Computed values

With DFT-PBEsol, we obtain for an In-on-Ag substitution in AgCu5Sn2 (#25) (1 of 4 replaced) a density of states within about 0.4 eV of the Fermi energy of 0.242 states/eV per atom.
With PW91, we obtain for the (110) surface of AlSb (F-43m) (15.4 Å film) an electron affinity χ of 4.21 eV. Measurements on it find an electron affinity of 3.65 eV (single crystal, (110) face, photoelectric threshold minus gap).
Calculations on a neutral Zn antisite on the Mg site (site 2 of 2) in MgZnO2 (#156) (32-atom simulation cell, with respect to the elemental phases) with SevenNet-l3i5 (machine-learned potential) yield a formation energy E_f of 2.36 eV.
Calculations on a neutral Si vacancy defect (site 3 of 4) in TiNbSi4 (#38) (30 atoms per supercell) with DFT-PBE yield a density of states within about 0.4 eV of the Fermi energy of 0.334 states/eV per atom.
Calculations on a neutral S vacancy defect (site 2 of 2) in Cd5S2SeTe2 (#8) (30-atom simulation cell, with respect to the elemental phases) with DFT-r2SCAN yield a formation energy E_f of 2.94 eV.
With DFT-PBE, we obtain for TiTaSi2 (#71) an average volume per atom of 15.3 Å^3/atom.
With DFT-PBEsol, we obtain for matlockite PbFCl a heat of formation of -1.82 eV/atom. Experiment gives it a formation enthalpy of -534.7 kJ/mol (298 K).
With DFT-PBEsol, we obtain for TiWRh2 (#123) a unit-cell parameter a of 2.783 Å, a cell parameter along the c axis of 7.457 Å, a density ρ of 12.58 g/cm^3, a mean nearest-neighbour distance of 2.707 Å and a shortest interatomic distance of 2.704 Å.